OH-terminated amorphous SiO$_{2}$ (4.1 OH nm⁻²), reaction O-H* + Ru(tmm)(CO)3 → O-Ru(CO)3(tmm·H)* (Ru(tmm)(CO)3 = tricarbonyl(trimethylenemethane)ruthenium) at a full inhibitor layer of (dimethylamino)trimethylsilane (bound by SiMe3(NMe2) + H* → SiC3H9* + C2H7N; 2.8 per nm²), less one molecule per cell,, 1.45 nm² cell by ωB97M-V//r2SCAN+rVV10 (remark: not checked against measurements; one patch of a glass that a learned potential made; the slab has a lower form) => TS energy relative to separated reactants 0.99 eV, barrier height measured from the adsorbed state 1.71 eV, ΔE$_{TS}$, inhibited minus uninhibited surface, each at its best site 0.86 eV, ΔE$_{rxn}$ (separated reactants → adsorbed products) -0.35 eV